{"compound": "zirconium aluminum antimonide Zr5AlSb3", "space_group": "P6_3/mcm", "method": "DFT (r2SCAN)", "average volume per atom [Å³ per atom]": 21.2}
{"compound": "zirconium rhodium boride ZrRh3B", "space_group": "Pm-3m", "method": "DFT (r2SCAN)", "average volume per atom [Å³ per atom]": 13.9}
{"compound": "Y3MgCu4", "space_group": "R-3m", "method": "DFT (r2SCAN)", "modulus of rigidity [GPa]": 29, "elastic modulus (E) [GPa]": 78}
{"compound": "cesium copper telluride CsCu3Te3", "space_group": "Pm-3n", "method": "DFT (r2SCAN)", "theoretical bandgap energy [eV]": 0.00}
{"compound": "MgMnB2O5", "space_group": "P-1", "method": "DFT (r2SCAN)", "maximum magnetic moment on an individual atom [Bohr magnetons]": 4.09, "magnetization [T]": 0.00, "energy of the lowest non-ferromagnetic order relative to the ferromagnetic state [meV per magnetic atom]": -23}
{"compound": "α-LiSiON", "method": "G0W0@r2SCAN", "theoretical G0W0 band gap [eV]": 8.33}
{"compound": "perovskite CaRhO3", "method": "DFT (r2SCAN)", "maximum magnetic moment on an individual atom [Bohr magnetons]": 0.50, "magnetization [T]": 0.21, "magnitude of the spin polarisation P at the Fermi energy [%]": 100, "energy of the lowest non-ferromagnetic order relative to the ferromagnetic state [meV per magnetic atom]": 28}
{"compound": "Al2SbP", "space_group": "I-42d", "system": "interstitial Li atom", "method": "the study of a defect (r2SCAN, against HSE06's band edges)", "defect formation energy at mid-gap under the most favorable growth conditions [eV]": 0.42, "interstitial E_f at EF = Eg/2 (elemental chemical potential) [eV]": -0.42}
{"compound": "Hg3OCl4", "space_group": "P2_13", "method": "r2SCAN+rVV10", "net spin moment [μB/atom]": 0.00}
{"compound": "aluminum sulfide AlS", "space_group": "R-3m", "method": "r2SCAN+rVV10", "ρ [g/cm3]": 2.09, "formation energy ΔEcp relative to the most competing phases [meV atom⁻¹]": 63, "cohesive energy Ec [eV/atom]": 4.40}
{"compound": "barium antimonide Ba11Sb10", "space_group": "Immm", "method": "r2SCAN+rVV10", "net spin moment [μB/atom]": 0.00}
{"compound": "Ca-Pd-Bi compound CaPd6Bi", "space_group": "P4/mmm", "method": "DFT (r2SCAN)", "theoretical bandgap energy [eV]": 0.00}
{"compound": "SrAlSiN3", "space_group": "P2_1", "method": "the study of doping limits (r2SCAN, against HSE06's band edges)", "EC − EF at the n-type doping limit [eV]": 1.53, "E_pin(p-type) − E_VBM [eV]": 0.81, "lesser of the p-type doping limit above EV and the n-type doping limit below EC [eV]": 0.81}
{"compound": "AlTi8Nb8Sb7O48", "space_group": "P1", "method": "r2SCANh", "average volume per atom [Å³ per atom]": 12.2}
{"compound": "terbium bismuth chloride TbBiCl6", "space_group": "C2", "method": "r2SCAN+rVV10", "ρ [g/cm3]": 3.95, "formation energy ΔEcp relative to the most competing phases [meV atom⁻¹]": 37}
{"compound": "FeSi-type CrGe", "method": "DFT (PBEsol)", "net spin moment [μB/atom]": 0.36}
{"compound": "BaNi2Ge", "space_group": "Pmmn", "system": "compare: mixture", "method": "BEEF-vdW against the same mixture relaxed again", "formation energy from competing phases (BEEF-vdW) [meV atom⁻¹]": -11}
{"compound": "lithium platinum tantalum oxide Li18PtTa17O36", "space_group": "P3m1", "method": "DFT (r2SCAN)", "modulus of rigidity [GPa]": 103, "elastic modulus (E) [GPa]": 256}
{"compound": "Sr9Sn3O2", "space_group": "P4/mmm", "method": "r2SCAN+rVV10", "modulus of rigidity [GPa]": 34, "elastic modulus (E) [GPa]": 79}
{"compound": "iron aluminum germanide Fe6AlGe", "space_group": "P4/mmm", "method": "DFT (r2SCAN)", "average volume per atom [Å³ per atom]": 11.5}
{"compound": "HfZrC2", "space_group": "P4/mmm", "system": "neutral C vacancy", "method": "DFT (r2SCAN)", "change in total cell magnetization due to one vacancy [Bohr magnetons]": 0.00}
{"compound": "Ag3PS4", "space_group": "Pmn2_1", "system": "interstitial Mg atom", "method": "r2SCAN, against HSE06's band edges", "defect donor level below the conduction band edge [eV]": 0.92, "deepest defect energy level (above the VBM or below the CBM, whichever is closer) [eV]": 0.92}
{"compound": "Na-Pd compound Na3Pd", "space_group": "Fm-3m", "method": "DFT (r2SCAN)", "average volume per atom [Å³ per atom]": 22.8}
{"compound": "Ag4HgGe2S7", "space_group": "Cc", "method": "the study of doping limits (r2SCAN, against HSE06's band edges)", "EC − EF at the n-type doping limit [eV]": 0.52, "E_pin(p-type) − E_VBM [eV]": 0.48, "larger of the n-type and p-type doping limits [eV]": 0.52}